Calculated properties

* adsorbed RuO4 on Ru(0001) with preadsorbed H at 7.9 atoms/nm², surface cell area 1.02 nm²: r2SCAN+rVV10//rev-vdW-DF2 (remark: the same calculation in rev-vdW-DF2 missed its lab check on clean surfaces; an adsorbed state may be short-lived; it may split as it lands; a ligand has nearly left the adsorbed molecule) change in E_ads with respect to the pristine surface (positive = less strongly bound) 0.42 eV